DFT results

Q: What does r2SCAN+rVV10 give for bis(cyclopentadienyl)ruthenium adsorbed on dried amorphous SiO2, with strained, exposed Si and 1.4 free OH per nm² (1.45 nm² cell) (remark: one patch of a glass that a learned potential made; the slab has a lower form)?
A: The shortest adsorbate–surface Ru–H distance (Ru of the adsorbate, H of the surface) is 2.56 Å and the Q_Bader(adsorbate) is 0.08 e.

Q: What does transition-state theory on optB88-vdW//r2SCAN+rVV10 give for the reaction [C4H9S]* + MoO2Cl2 → Cl* + [C4H9S]MoO2Cl at a full inhibitor layer of butanethiol (bound by BuSH + F* → C4H9S* + HF; 4.2 per nm²), less one molecule per cell, on F-terminated amorphous HfO₂ (6.7 F nm⁻²) (1.19 nm² supercell, gas pressure 10 Pa) (remark: not checked against measurements; from a constrained structure, not a true saddle; one patch of a glass that a learned potential made; other bonds change too; the slab has a lower form; the true top may be higher; with estimated vibrations)?
A: The log10(net TOF / s⁻¹) at 250 °C, without competing reactions is 1.4, the log10(net TOF / s⁻¹) at 400 °C, without competing reactions is 1.4 and the log10(net TOF / s⁻¹) at 550 °C, without competing reactions is 1.0.

Task: estimate the rev-vdW-DF2//r2SCAN+rVV10 result for MoCl5 adsorbed on amorphous Al2O3 with 7.2 F per nm² (1.11 nm² cell) (remark: not checked against measurements; includes a rearrangement of the surface; one patch of a glass that a learned potential made; the adsorbed molecule has a nearly broken bond; the slab has a lower form).
Answer: adsorption energy of the intact molecule, negative when bound -1.39 eV

Q: What does rev-vdW-DF2//r2SCAN+rVV10 give for the reaction Ru(EtCp)2 → C14H17Ru* + H* (by C-H scission; Ru(EtCp)2 = bis(ethylcyclopentadienyl)ruthenium) at a full inhibitor layer of acetic acid (bound by AcOH + OH* → C2H3O2* + H2O; 3.8 per nm²), less one molecule per cell, on non-crystalline RuO₂ skin on Ru(0001) carrying 3.8 OH groups per nm² (native oxide of ruthenium, modelled) (lateral cell area: 1.57 nm²) (remark: not checked against measurements; its electronic state is in doubt; one patch of a glass that a learned potential made; the reference layer relaxed to a lower form)?
A: The reaction energy to the adsorbed products, relative to the separated reactants is 0.16 eV.

Task: estimate the transition-state theory on optB88-vdW//r2SCAN+rVV10 result for the reaction [C2H5O]* + RuCp2 → C5H5* + [C2H5O]Ru(C5H5) (RuCp2 = bis(cyclopentadienyl)ruthenium) at a full inhibitor layer of ethanol (bound by EtOH → C2H5O* + ½ H2; 5.7 per nm²), less one molecule per cell, on clean Ru(0001) surface (1.57 nm² supercell, gas pressure 10 Pa) (remark: not checked against measurements; a lower path may exist; an inhibitor lifts off the surface, over an unknown barrier; from a constrained structure, not a true saddle; with estimated vibrations).
Answer: log10 of the rate constant from the adsorbed state in s⁻¹ at 250 °C -6.1

Q: What does transition-state theory on r2SCAN+rVV10 give for RuO4 adsorbed on a full inhibitor layer of methanethiol (bound by MeSH → CH3S* + ½ H2; 6.2 per nm²) on clean (100) surface of TiN (lateral cell area: 1.78 nm²) (remark: not checked against measurements; with estimated vibrations)?
A: The Arrhenius activation energy for molecular desorption (250 °C) is 2.21 eV, the log10(A_des / s⁻¹) for molecular desorption at 250 °C is 17.8, the log10 of the first-order rate constant for molecular desorption in s⁻¹ at 150 °C is -8.5, the log10 of the first-order rate constant for molecular desorption in s⁻¹ at 250 °C is -3.5 and the log10 of the first-order rate constant for molecular desorption in s⁻¹ at 350 °C is -0.1.

Task: estimate the transition-state theory on ωB97M-V//r2SCAN+rVV10 result for H2 adsorbed on a full inhibitor layer of butylphosphonic acid (bound by BuPO3H2 + H* → PC4H10O3* + H2; 5.1 per nm²) on H-capped silicon (100)-(2×1) surface, one H on each atom of the dimers (lateral cell area: 1.18 nm²) (remark: r2SCAN+rVV10 missed its lab check on layers' densities and losses).
Answer: log10 of the first-order rate constant for molecular desorption in s⁻¹ at 150 °C 12.2, log10 of the first-order rate constant for molecular desorption in s⁻¹ at 250 °C 12.2, log10 of the first-order rate constant for molecular desorption in s⁻¹ at 350 °C 12.1 and log10 of the first-order rate constant for molecular desorption in s⁻¹ at 450 °C 12.1

Q: What does rev-vdW-DF2//r2SCAN+rVV10 give for the reaction Ru(tmm)(CO)3 → C7H5O3Ru* + H* (by C-H scission, and then H2O leaves to the gas; Ru(tmm)(CO)3 = tricarbonyl(trimethylenemethane)ruthenium) at a full inhibitor layer of aniline (bound by aniline + OH* → C6H6N* + H2O; 3.6 per nm²), less one molecule per cell, on wurtzite-type CoO(0001) surface with a bridging OH coverage of 5.7 nm⁻² (model of the native oxide of Co) (lateral cell area: 1.40 nm²) (remark: not checked against measurements; other bonds change too; this method nearly closes the oxide's gap)?
A: The reaction energy to the adsorbed products, relative to the separated reactants is 0.56 eV and the E(separated products) − E(separated reactants) is 1.07 eV.

Q: What does transition-state theory on r2SCAN+rVV10 give for Mo(CO)6 adsorbed on a full inhibitor layer of aniline (bound by aniline → C6H6N* + ½ H2; 2.7 per nm²), less one molecule per cell, on bare W(110) (1.48 nm² cell, gas at 10 Pa) (remark: not checked against measurements; with estimated vibrations)?
A: The base-10 logarithm of the equilibrium fractional coverage of the intact adsorbate at 250 °C, without reactions is -9.3.

Task: estimate the transition-state theory on r2SCAN+rVV10 result for the reaction Cl* + Hf(NMe2)4 → NMe2* + HfCl(NMe2)3 (Hf(NMe2)4 = tetrakis(dimethylamido)hafnium) on β-Si₃N₄(0001) (surface coverage per nm²: 6.0 Cl, 6.0 NH) (1.50 nm² supercell, gas pressure 10 Pa) (remark: this method missed its lab check on sticking probabilities).
Answer: log10(net TOF / s⁻¹) at 150 °C, without competing reactions -24.7, log10(net TOF / s⁻¹) at 250 °C, without competing reactions -21.2, log10(net TOF / s⁻¹) at 350 °C, without competing reactions -18.9 and log10(net TOF / s⁻¹) at 450 °C, without competing reactions -17.1

Task: estimate the transition-state theory on rev-vdW-DF2//r2SCAN+rVV10 result for the reaction Hf(NO3)4 → HfN2O7* + NO2* + NO3* (in which further bonds part too) on distorted cubic TaN(100), bare (1.54 nm² supercell, gas pressure 10 Pa) (remark: this method missed its lab check on sticking probabilities; a lower, reacted state exists; a structure isn't fully relaxed; an upper limit; its electronic state is in doubt; no saddle was found; the ideal slab's distortion is peculiar to this cell).
Answer: lg of the reactive collision probability at the surface at 250 °C 0.0

Q: What does optB88-vdW//r2SCAN+rVV10 give for the reaction MoO2Cl2 → MoOCl2* + O* at a full inhibitor layer of pyridine (bound by pyridine → C5H4N* + ½ H2; 4.6 per nm²) on bare Mo(110) (1.54 nm² cell) (remark: not checked against measurements; other bonds change too; the inhibitors move aside, over an unknown barrier; the top may be a constrained point on the way into the layer; the top may be too high)?
A: The transition-state level, with the zero of energy at the separated reactants is -0.32 eV and the TS energy on the inhibited surface relative to that on the uninhibited surface, each at its best site is 4.31 eV.